Computed values

LAK on r2SCAN geometries predicts that a Zn atom (bonded to 4 O at 1.88 to 2.07 Å) in InGaZnO4 (amorphous, low density, 5.53 g/cm³) (non-defective cell, melt-quench realization 4) (remark: such values missed their lab check; a learned potential made the glass) has a quadrupole coupling C_Q of ⁶⁷Zn of 28.7 MHz.